We ran r²SCAN+rVV10 on ordered GaTe0.25Se0.75 in P63mc and found that its density is 5.15 g/cm³, its energy above competing phases is 25 meV/atom and its cohesive energy is 3.43 eV/atom.
We ran r²SCAN0 on Bi11SbF36 in C2 (spin polarization neglected) and found that its density is 8.32 g/cm³.
We ran DFT (r2SCAN) on MnPd6Bi in P4/mmm and found that its density is 11.66 g/cm³, its energy above competing phases is 2 meV/atom, its cohesive energy is 4.06 eV/atom and its states at Fermi level is 0.57 per eV per atom.
We ran r²SCAN+rVV10 on La3InTe2 in Immm and found that its density is 6.34 g/cm³, its energy above competing phases is 26 meV/atom, its cohesive energy is 4.82 eV/atom and its states at Fermi level is 0.30 per eV per atom.
We ran DFT (r2SCAN) on ZrRuSb in F-43m and found that its density is 8.29 g/cm³, its energy above competing phases is 60 meV/atom, its cohesive energy is 5.51 eV/atom and its states at Fermi level is 1.32 per eV per atom.
We ran DFT (r2SCAN) on CsIn5S8 in C2/m and found that its density is 4.68 g/cm³, its energy above competing phases is 1 meV/atom and its cohesive energy is 3.49 eV/atom.
We ran DFT (r2SCAN) on Bi in Fm-3m (no spin) and found that its density is 11.08 g/cm³, its cohesive energy is 1.97 eV/atom and its states at Fermi level is 0.698 per eV per atom. In the lab, Bi (A7, R-3m) shows a density of 9.8 g/cm³ (293 K). In the lab, Bi (R-3m) shows a cohesive energy of 207.1 kJ/mol, or 2.146 eV per atom (atomisation enthalpy at 298 K).
We ran r²SCAN+rVV10 on MgIn2S4 (magnesium thioindate) in P4122 and found that its density is 4.12 g/cm³, its energy above competing phases is -6 meV/atom and its cohesive energy is 3.83 eV/atom. Measurements on MgIn2S4 (spinel, Fd-3m) find a density of 4.132 g/cm³ (X-ray density).
When V2GeN in P63/mmc is calculated with DFT-PBEsol, the density is 6.89 g/cm³, the energy above competing phases is 17 meV/atom and the states at Fermi level is 0.94 per eV per atom.
When Nb5W3 in R-3m is calculated with DFT (r2SCAN), the density is 12.33 g/cm³, the energy above competing phases is 10 meV/atom, the cohesive energy is 7.04 eV/atom and the states at Fermi level is 0.77 per eV per atom.
When SmCuPb in P63mc is calculated with DFT (r2SCAN), the density is 10.01 g/cm³, the energy above competing phases is 25 meV/atom and the states at Fermi level is 0.13 per eV per atom.
When CaTi2Ir2 in I4/mmm is calculated with DFT (r2SCAN), the density is 8.92 g/cm³, the energy above competing phases is -27 meV/atom, the cohesive energy is 5.93 eV/atom and the states at Fermi level is 0.80 per eV per atom.
We ran DFT (r2SCAN) on Hf3ZrN in Pmn21 and found that its density is 11.37 g/cm³, its energy above competing phases is 9 meV/atom, its cohesive energy is 6.75 eV/atom and its states at Fermi level is 0.50 per eV per atom.
We ran r²SCANh on Lu8Bi7SbO32 in C2 and found that its density is 9.76 g/cm³ and its energy above competing phases is 11 meV/atom.
We ran DFT (r2SCAN) on ZnBe2S3 in Fdd2 and found that its density is 3.11 g/cm³, its energy above competing phases is 19 meV/atom and its cohesive energy is 4.11 eV/atom.
When Hf(CN2)2 (hafnium carbodiimide) in Pbcn is calculated with r²SCAN+rVV10, the density is 4.08 g/cm³, the energy above competing phases is 47 meV/atom and the cohesive energy is 6.54 eV/atom.
We ran r²SCAN+rVV10 on IrMo7Se16 in P1 and found that its density is 7.08 g/cm³, its energy above competing phases is 96 meV/atom and its cohesive energy is 4.48 eV/atom.
When Ca2Pt4As2P in I-4m2 is calculated with DFT (r2SCAN), the density is 10.16 g/cm³, the energy above competing phases is 34 meV/atom, the cohesive energy is 4.96 eV/atom and the states at Fermi level is 0.61 per eV per atom.
We ran DFT (r2SCAN) on Ti5NbO12 in C2/m and found that its density is 4.53 g/cm³, its energy above competing phases is 12 meV/atom, its cohesive energy is 6.78 eV/atom and its states at Fermi level is 0.37 per eV per atom.
When LaPdSb in P63/mmc is calculated with r²SCAN+rVV10, the density is 8.07 g/cm³, the energy above competing phases is -60 meV/atom, the cohesive energy is 5.09 eV/atom and the states at Fermi level is 0.18 per eV per atom.
When Li18Ta17ReO36 in Amm2 is calculated with DFT (r2SCAN), the density is 9.63 g/cm³ and the cohesive energy is 6.31 eV/atom.
We ran DFT (r2SCAN) on TiW3B4 in Pmm2 and found that its density is 12.97 g/cm³, its energy above competing phases is 11 meV/atom, its cohesive energy is 7.26 eV/atom and its states at Fermi level is 0.34 per eV per atom.
When Ni12CuGe3 in P4/mmm is calculated with DFT (r2SCAN), the density is 9.33 g/cm³, the energy above competing phases is 27 meV/atom, the cohesive energy is 4.62 eV/atom and the states at Fermi level is 0.77 per eV per atom.
We ran DFT (r2SCAN) on LaTaO4 (lanthanum orthotantalate) in C2/c and found that its density is 7.69 g/cm³, its energy above competing phases is -50 meV/atom and its cohesive energy is 7.39 eV/atom.
When ordered Zr0.75Ti0.25C in Cmmm is calculated with DFT (r2SCAN), the density is 6.20 g/cm³, the energy above competing phases is 56 meV/atom, the cohesive energy is 7.47 eV/atom and the states at Fermi level is 0.13 per eV per atom.
When Zn16Ti16O47Te in P1 (spin polarization neglected) is calculated with r²SCANh, the density is 5.30 g/cm³.
We ran r²SCAN+rVV10 on Mg2Cd2Te3Se in P-4m2 and found that its density is 4.77 g/cm³, its energy above competing phases is 22 meV/atom and its cohesive energy is 2.92 eV/atom.
We ran DFT (r2SCAN) on Pb3Si2O7 in R-3c and found that its density is 6.72 g/cm³, its energy above competing phases is -1 meV/atom and its cohesive energy is 5.33 eV/atom. When Pb3Si2O7 (R-3c) is measured, the density is 6.707 g/cm³ (barysilite).
We ran r²SCAN+rVV10 on Sc30Sb6NTe30 in P1 (no spin) and found that its density is 5.48 g/cm³, its cohesive energy is 4.69 eV/atom and its states at Fermi level is 0.341 per eV per atom.
We ran r²SCAN+U on Zn2Co3O8 in P63mc and found that its density is 5.69 g/cm³ and its energy above competing phases is 112 meV/atom.
We ran r²SCAN+rVV10 on K7Al2Sb5 in P21/m and found that its density is 3.33 g/cm³, its energy above competing phases is -1 meV/atom and its cohesive energy is 2.56 eV/atom.
We ran r²SCAN+rVV10 on CsHoTe2 in R-3m (spin polarization neglected) and found that its density is 5.99 g/cm³.